DFT results

r²SCAN run on SrReH9 (space group P63/mmc) finished: electron mass (in the ab plane) = 1.7 m_e, electron mass (along c) = 1.1 m_e
r2SCAN+U shifted to the HSE06 gap run on barium nickel pyrophosphate (space group P-1, no. 2) finished: refractive index at long wavelengths = 1.68, electronic permittivity = 2.84, refractive index at 589 nm = 1.70, birefringence at long wavelengths = 0.028, birefringence at 589 nm = 0.029, Abbe number = 65
r²SCAN run on Sr2CaMoO6 (space group P21/c) finished: field gradient Vzz (Sr) = -4.39 ×10²¹ V/m², field gradient's asymmetry (Sr) = 0.17, quadrupole coupling size (Sr) = 32.4 MHz, highest NQR line (Sr) = 5.38 MHz, field gradient Vzz (Ca) = 0.54 ×10²¹ V/m², field gradient's asymmetry (Ca) = 0.71
r²SCAN run on silver iridium fluoride AgIrF6 (space group R-3, no. 148) finished: nearest neighbours (Ir–F) = 1.90 Å, nearest neighbours (Ag–F) = 2.36 Å